| compound | space group | system | theory | remark | result |
|---|---|---|---|---|---|
| Hg3Ge23 | Pm-3n | interstitial H | the study of a defect (r2SCAN+rVV10, against HSE06's band edges) | - | defect's formation energy in mid-gap, under the growth that favours it 1.66 eV |
| MoPt2-type Pt₂W (0 1 5) surface | - | - | GGA-PBEsol | - | surface energy 2.81 J/m2 |
| Ac₂HfMgS₆ (0 1 0) surface | P2₁/c, monoclinic | slab: large | the study of adsorption in HSE06 (starting from r2SCAN+rVV10's structures) | - | adsorption energy of CO by HSE06 -0.46 eV |
| PtZn | F4̄3m, cubic | - | r2SCAN+rVV10 | - | density 10.07 g/cm³; energy above competing phases 1061 meV/atom; cohesive energy 3.47 eV/atom; states at Fermi level 0.19 per eV per atom |
| Fe₂Sn | R3̄m, rhombohedral | - | r²SCAN | - | net magnetic moment 1.72 μB/atom |
| La3GeC | Pnma | - | r²SCAN | the magnetic order is undecided | net magnetic moment 0.12 μB/atom |
| B₂BaHfO₆ | R3̄c, rhombohedral | - | r²SCAN | - | calculated band gap 5.37 eV |
| InO₆Y₃ | R3̄, rhombohedral | Ru interstitial | r2SCAN, against HSE06's band edges | - | defect's donor level, below the conduction-band bottom 1.35 eV; defect's deepest level, from the nearer band edge 1.53 eV; defect's acceptor level, above the valence-band top 3.85 eV |